{"compound": "CrZrMoN3", "space_group": "No. 156", "system": "lattice fixed to that of HfZrCrN3", "method": "DFT (PBE)", "mean NN distance [Å]": 2.158, "mean Mo-site bond distance (CN = 6) [Å]": 2.241}
{"compound": "ReMoTe4", "system": "free-standing 2D crystal", "method": "DFT (PBE)", "mean NN distance [Å]": 2.701, "distance between the outermost atomic planes [Å]": 4.030, "a-axis lattice constant [Å]": 3.406, "cell parameter along the b axis [Å]": 6.263, "mean Te-site bond distance (CN = 3) [Å]": 2.745}
{"compound": "CdCu", "space_group": "No. 221", "system": "+1.5% biaxial (001) strain at constant perpendicular cell length", "method": "DFT (r2SCAN)", "mean NN distance [Å]": 2.759, "smallest first-neighbour distance of copper [Å]": 2.759, "largest Cu–ligand distance in the first coordination shell [Å]": 2.759}
{"compound": "MoTaS2Se2", "space_group": "No. 156", "system": "-4.5% biaxial (0001) strain at constant perpendicular cell length", "method": "PBE+D3(BJ)", "mean NN distance [Å]": 2.446, "smallest first-neighbour distance of selenium [Å]": 2.512, "largest Se–ligand distance in the first coordination shell [Å]": 2.558}
{"compound": "GaSc6N7", "space_group": "No. 71", "system": "+1% biaxial (100) strain at constant perpendicular cell length", "method": "DFT (PBEsol)", "mean NN distance [Å]": 2.217, "smallest first-neighbour distance of nitrogen [Å]": 2.183, "largest N–ligand distance in the first coordination shell [Å]": 2.256}
{"compound": "NbTa3O10", "space_group": "No. 38", "system": "-3.6% biaxial (001) strain at constant perpendicular cell length", "method": "DFT (PBEsol)", "mean NN distance [Å]": 1.850, "smallest first-neighbour distance of oxygen [Å]": 1.830, "largest O–ligand distance in the first coordination shell [Å]": 1.967}
{"compound": "SnNbCa2O6", "space_group": "No. 123", "system": "lattice fixed to that of Pb2NbSnO6", "method": "DFT (PBEsol)", "mean NN distance [Å]": 2.190, "mean Ca-site bond distance (CN = 12) [Å]": 2.883}
{"compound": "molybdenum disulfide (MoS2)", "system": "free-standing 2D crystal, -1.6% in-plane biaxial strain", "method": "DFT (PBEsol)", "mean NN distance [Å]": 2.381, "distance between the outermost atomic planes [Å]": 3.153, "smallest first-neighbour distance of molybdenum [Å]": 2.381, "largest Mo–ligand distance in the first coordination shell [Å]": 2.381}
{"compound": "NbWSrKO6", "space_group": "No. 216", "system": "lattice fixed to that of KCaWNbO6", "method": "DFT (r2SCAN)", "mean NN distance [Å]": 2.135, "mean Sr-site bond distance (CN = 12) [Å]": 2.806}
{"compound": "Cd5SSe4", "space_group": "R3m", "system": "on the lattice of Hg5SSe4", "method": "DFT (PBEsol)", "mean NN distance [Å]": 2.625, "mean Cd-site bond distance (CN = 4) [Å]": 2.640}
{"compound": "Sn3Ge3Si4", "space_group": "No. 44", "system": "+1.5% biaxial (001) strain at constant perpendicular cell length", "method": "DFT (PBE)", "mean NN distance [Å]": 2.538, "smallest first-neighbour distance of germanium [Å]": 2.497, "largest Ge–ligand distance in the first coordination shell [Å]": 2.665}
{"compound": "sodium lanthanum titanate (NaLaTi2O6)", "space_group": "No. 123", "system": "+2% biaxial (110) strain at constant perpendicular cell length", "method": "DFT (r2SCAN)", "mean NN distance [Å]": 2.111, "smallest first-neighbour distance of sodium [Å]": 2.734, "largest Na–ligand distance in the first coordination shell [Å]": 2.891}